First-principles data

PBEsol+SOC gives CsLaS2 (P63/mmc) a calculated Eg (direct) of 2.490 eV.
PBEsol predicts that Sr₃FeBi₂O₉ (P3̄m1) has a cell volume per atom of 14 Å3/atom.
MACE-MPA-0 (machine-learned potential) gives Ba₄TeSI₂ (P1̄) a heat of formation of -1.7 eV per atom.
r2SCAN predicts that Ni₆AgAuZn₄ (I4/mmm) has a density of 10.34 g/cm3, a mean nearest-neighbour distance of 2.482 Å, a cell parameter a of 3.970 Å, a length of lattice vector c of 18.73 Å and an average distance from the Ni site to its first coordination shell of 2.648 Å.